Simulation summary

formula  symmetry  case  functional  result
(110)-oriented Al2PAs surface  Pmn21  film 13.6 angstroms in thickness  HSE06@PBE  electron affinity 3.57 eV
Al3PAs2  I-4m2  neutral P monovacancy (VP), 30 atoms per supercell  MS2  net magnetic moment of the simulation cell (spin only) 1 μ_B; highest spin moment of any atom 0.046 μ_B
Nb2WCN2  P3m1  P substituting for N (next to 6 Nb), 1 in 8  PW91  density of states within about 0.4 eV of the Fermi energy 0.170 states/eV per atom
Mg3ZnO4  R-3m  (11-20) surface, 6.0 Å film  PBE  electron affinity 3.38 eV